Simulation summary

We ran r2SCAN+rVV10 on Ti4CN (No. 14) and found that its ratio of the second-greatest to the greatest of the three principal plasma energies is 0.94, its share of sunlight that a flat surface absorbs is 50 %, its transmittance of daylight through a film 10 nm thick is 28 %, its plasmonic quality −ε1/ε2 at 1064 nm is 0.00, its reflectance at 1064 nm is 54 % and its contrast of the reflectance between polarisations at 1064 nm is 5 points.
We ran r2SCANh, of the electrons alone, at long wavelengths on Ba4Ti3O10 (Fmm2) and found that its birefringence is 0.057 and its refractive index is 2.169.
We ran HSE06 with independent particles on SrCu2SiSe4 (I222) and found that its electronic permittivity by independent particles on HSE06's bands is 6.22 and its absorption coefficient at 248 nm on HSE06's bands is 72.56 per μm.
We ran HSE06 hybrid DFT on magnesium pyrosulfate (No. 2) and found that its electronic permittivity is 2.16, its lowest optical vibration at Γ is 62 cm⁻¹ and its highest vibration at Γ, with the longitudinal shift is 1409 cm⁻¹.
We ran r2SCAN meta-GGA on Cu2SnSe2S (Cmc21) and found that its free path beyond which half of the heat is carried at 300 K by the Boltzmann equation in r2SCAN is 241.0 nm and its share of the heat-carrying phonons' scattering that is by four-phonon collisions at 300 K by the Boltzmann equation in r2SCAN is 18.1 %.
When Nd2Hg5 (Ibam) is calculated with r2SCAN meta-GGA (remark: 4f moments left out), the magnetic moment is 0.00 μB per atom.
We ran r2SCAN+rVV10 on Ta5W3 (P4/mmm) and found that its calculated band gap is 0.00 eV.
When NaTl-type LiCd (Fd-3m) is calculated with r2SCAN meta-GGA, the bulk modulus is 39 GPa.
We ran r2SCAN meta-GGA on gallium tantalate (No. 30) and found that its shear modulus is 85 GPa and its Young's modulus is 226 GPa.
We ran r2SCAN+rVV10 on the (11-20) surface of SrPd6Sn4 (No. 187) and found that its work function is 4.08 eV.
When SrNi2(AsO4)2 (No. 148) is calculated with r2SCAN+U, the shear modulus is 46 GPa and the Young's modulus is 113 GPa.
When VOs (No. 221) is calculated with Meep, on r2SCAN, the wire-grid extinction ratio at 248 nm is 30.9 dB and the wire-grid transmittance at 248 nm is 61 %.
When LiNbO3-type lead nickelate is calculated with r2SCAN meta-GGA, the magnetic moment is 0.00 μB per atom.
When Ca2Al3Ge (No. 166) is calculated with r2SCAN meta-GGA, the formation energy is -0.41 eV per atom.
We ran GGA-PBEsol on Zr3AlO (No. 221) and found that its density is 6.17 g/cm³, its energy above competing phases is 108 meV/atom and its states at Fermi level is 1.36 per eV per atom.
When BaBi2O6 (No. 162) is calculated with HSE06, on the structure from r2SCAN, the electronic permittivity in HSE06 is 3.77.
We ran HSE06 hybrid DFT on Zn3BeTe4 (No. 215) (temperature: 300) and found that its lattice thermal conductivity along c at 300 K by the Boltzmann equation in HSE06 is 15.05 W/(m K).
We ran perturbation theory (r2SCAN) on ZnIn2Te4 (I-4) and found that its electronic permittivity, as AMSET was given it is 8.5.
When Mg4V2O9 (No. 165) is calculated with r2SCAN+U, the share of the heat-carrying phonons' scattering that is by four-phonon collisions at 300 K by the Boltzmann equation in r2SCAN+U is 11.5 % and the rise in the lattice thermal conductivity in r2SCAN+U at 300 K with one isotope of each element is 1.18 %.
We ran r2SCAN meta-GGA on the (010) surface of CaAg2 (No. 74) and found that its surface energy is 0.84 J/m².
When strontium hexafluorozirconate (No. 67) is calculated with r2SCAN+rVV10, averaged at 300 K, the mean hole mass is 4.00 mₑ.
When scheelite-type lithium scandium tetrafluoride is calculated with r2SCAN meta-GGA, the magnetic moment is 0.00 μB per atom.
We ran r2SCAN meta-GGA on FeCo7 (No. 229) and found that its largest atomic moment is 3.00 μB, its magnetisation is 2.15 T, its size of the spin polarisation at Fermi level is 69 % and its lead of parallel spins over the best other order is 187 meV per magnetic atom.
We ran r2SCAN meta-GGA on Sr3Ga2As4 (No. 15) and found that its lattice thermal conductivity along a at 300 K by the Boltzmann equation in r2SCAN is 1.55 W/(m K), its lattice thermal conductivity along b at 300 K by the Boltzmann equation in r2SCAN is 1.70 W/(m K), its lattice thermal conductivity along c at 300 K by the Boltzmann equation in r2SCAN is 1.35 W/(m K), its free path beyond which half of the heat is carried at 300 K by the Boltzmann equation in r2SCAN is 29.9 nm, its mean lattice thermal conductivity with one isotope of each element at 300 K by the Boltzmann equation in r2SCAN is 1.54 W/(m K) and its share of the heat-carrying phonons' scattering that is by four-phonon collisions at 300 K by the Boltzmann equation in r2SCAN is 10.4 %.